Calculated properties

rhodium silicide (RhSi) (Pnma), helium hopping between interstitial positions, via a kick-out step in which He replaces a lattice Si atom by PBEsol on rescaled r2SCAN geometries (remark: not checked against measurements) → migration barrier for diffusion in three dimensions (without zero-point energy) 1.41 eV, migration barrier for diffusion in three dimensions (with zero-point energy from r2SCAN) 1.36 eV
sinoite (N2OSi2), P_{Si}-P_{Si}, charge -1, spin 1/2, about C1 symmetry, nucleus: N with 2 Si at 1.71 to 1.74 Å and 1 P at 1.73 Å, 1.73 Å from the atom with the most spin by r2SCAN on HSE06 geometries (remark: this charge is never the stable one; in a test radical the isotropic part was over 25% off the all-electron value) → isotropic ¹⁴N hyperfine coupling a 5.09 MHz, axial ¹⁴N hyperfine coupling b (A∥ = a + 2b) 3.22 MHz
amorphous ternary oxide containing indium and zinc in a mole ratio of 2 to 1, In atom (with a share of the trapped electrons; neighbours O at 2.12, 2.16, 2.24 and 2.26 Å; nearest metal In at 2.92 Å; 2.81 Å from the defect) at interstitial H (charge -1; as a hydroxyl; nearest metals Zn at 2.5 Å, Zn at 2.6 Å, Zn at 2.6 Å, In at 2.7 Å and In at 2.8 Å) by LAK ΔSCF on r2SCAN geometries (remark: not checked against measurements; a learned potential made the glass; it may ionize in a larger cell; metals trap two of the electrons, and in HSE06 such forms are almost never as stable as charge +1; without the cell's charged background, about 0.2 eV higher per unit of positive charge) → core-level In 3d binding-energy shift (relative to its element's mean in the defect-free film) -0.27 eV
an extra C atom in amorphous Ta36Si14N50, in one cell, at the highest saddle of the easiest endless path, with nearby atoms Si 1.84, Ta 2.03, Ta 2.11, Ta 2.37 Å away, without zero-point energy by PBEsol on rescaled r2SCAN geometries (remark: not checked against measurements; a most stable site has a host atom moved to another place, and a lower one may have been missed; for H in metallic glasses such barriers are mostly above the measured ones; a learned potential made the glass) → activation energy of diffusion 2.85 eV
corundum (Al2O3), C_{Al}, net magnetization 1 μB (q = +2), 0 μB (q = +1) by DD-r2SCAN (remark: from an extrapolated curve; such barriers missed their lab check, and real ones can be far lower) → classical capture barrier from the configuration-coordinate curves (hole capture at charge +1) 0.00 eV
amorphous ternary oxide containing indium and zinc in a mole ratio of 5 to 1, O atom (bonded to 3 In; to 4 In without the defect; 1.81 Å from the defect) at an O vacancy (charge +2; the missing O was bonded to 3 In; nearest metals In at 1.9 Å, In at 2.0 Å, In at 2.2 Å, In at 3.7 Å and In at 3.9 Å) by LAK on r2SCAN geometries (remark: such values missed their lab check; a learned potential made the glass) → quadrupole coupling C_Q of ¹⁷O 5.06 MHz
amorphous ternary oxide containing indium and zinc in a mole ratio of 1 to 5, In atom (with a share of the trapped electrons; neighbours O at 2.19, 2.22, 2.23 and 2.23 Å; nearest metal Zn at 3.05 Å; 2.12 Å from the defect) at an O vacancy (charge 0; the missing O was bonded to 1 In and 3 Zn; nearest metals In at 2.1 Å, Zn at 2.2 Å, Zn at 2.5 Å, Zn at 2.7 Å and Zn at 3.1 Å) by r2SCAN (remark: not checked against measurements; a learned potential made the glass; it may ionize in a larger cell; with the core hole its sign may differ) → initial-state In 1s binding-energy shift (relative to its element's mean in the defect-free film) 0.10 eV, initial-state In 1s binding-energy shift (relative to the same atom without the defect) 0.04 eV
the gas-phase ligand exchange MoH2(EtCp)2 + Al(CH3)3 → MoH(EtCp)2(CH3) + AlH(CH3)2 by ωB97M-V//ωB97X-D3(BJ) → Eckart tunneling factor at the highest transition state (100 °C) 1.2, Eckart tunneling factor at the highest transition state (200 °C) 1.1, Eckart tunneling factor at the highest transition state (300 °C) 1.1, Eckart tunneling factor at the highest transition state (400 °C) 1
Rh(EtCp)(cod) adsorbed on Rh(211) precovered with 11.2 H per nm², 1.78 nm² cell, cod: 1,5-cyclooctadiene by RPBE//rev-vdW-DF2 (remark: the same calculation in rev-vdW-DF2 missed its lab check on clean surfaces; an adsorbate's ring lies on the surface, and has nearly left its metal) → adsorption energy (negative if bound) 1.08 eV
near-interface N dangling bond back-bonded to three Ga for Si3N4 on polar Al0.25Ga0.75N faces, 0.9 Å into the Al0.25Ga0.75N from interface 2, the N face, (000-1), of Al0.25Ga0.75N against Si3N4, total charge 0, reaction: N• + H2 → N-H + H by r2SCAN+rVV10 (remark: one path at one site in one model; not checked against measurements) → reaction energy from separated reactants to separated products 0.03 eV
iridium silicide (IrSi) (Pnma), magnesium diffusion via vacancies, Si sublattice, paired with V_Si, lattice parameters b < a < c by optB86b-vdW on r2SCAN geometries (remark: not checked against measurements; an upper bound; activation energies built on it missed their lab check) → migration barrier (along [010]) 1.25 eV, upper bound on the migration barrier (in all three dimensions) 1.92 eV, top of the highest hop in which the guest moves (above the lowest guest-vacancy pair) 0.27 eV
formation of SiI2CH3* and I* from adsorbed SiI3CH3 on (010)-oriented ScSi with Sc/Si surface termination (Miller indices for c < a < b) by RPBE//rev-vdW-DF2 (remark: it probably has a faster way to split; an earlier saddle may be higher; a reactant or product has no intact minimum) → energy of the transition state relative to the gas-phase reactant -1.68 eV
AlH(CH3)2* → Al(CH3)2* + H* on the Al-terminated RuAl(100) surface with 11.2 CO/nm² preadsorbed, cell cross-section 1.07 nm^2 by rev-vdW-DF2 (remark: this method missed its lab check on clean surfaces' barriers; the layer rearranges into a higher form than its reference, and a lower one may exist; an adsorbed state may be short-lived; the surface itself rearranges) → reverse activation barrier from the separately adsorbed products 0.94 eV
otherwise clean Ge(111)2×2 with adatoms, reaction I* + H* → HI(g) (recombinative desorption) at an adatom and the nearest rest atom (Ge-I and Ge-H), periodic surface cell, 1.66 nm² by rev-vdW-DF2//r2SCAN+rVV10 (remark: r2SCAN+rVV10 missed its lab check on barriers; no saddle was found) → activation barrier 1.42 eV
cristobalite-like GeSe2 (I-42d), Ru_{Ge} by DD-RSH-CAM (remark: less sure for a partly filled d or f shell; a lower state may be missing) → transition level above valence band (0/-1) 1.54 eV, transition level below conduction band (0/-1) 1.31 eV, transition level above valence band (-1/-3) 2.39 eV, transition level below conduction band (-1/-3) 0.46 eV
Pt(acac)2* + O* → Pt(acac)* + CH3C(O)2CHC(CH3)O* on Pt(111), acac: acetylacetonate by r2SCAN+rVV10//rev-vdW-DF2 (remark: the same calculation in rev-vdW-DF2 missed its lab check; the saddle is only one stage's, and another may be higher; DFT didn't follow the whole path) → activation barrier from the separately adsorbed reactants 1.72 eV